Calculated properties

Cu3(AsO4)2(001) (P-1, #2), terminated by 2 O over Cu, from the bulk band edges by DFT-HSE06 => ionization potential 8.22 eV
CaAuIn(210) (Pnma, #62), terminated by Au over Ca by DFT-r2SCAN => electron work function 3.46 eV
SmOF (R-3m, #166), zirconium substituting for samarium, growth conditions giving the lowest defect formation energy by r²SCAN with HSE06 band edges => ΔHf (EF = E_VBM + Eg/2) -0.73 eV
Al4TiO8 (C2/m, #12), neutral vacancy on the aluminum sublattice, Wyckoff position 4i (0.46, 0, 0.29), Al-rich limit by DFT-r2SCAN => unrelaxed defect formation energy 13.45 eV, change in total magnetic moment 3 μB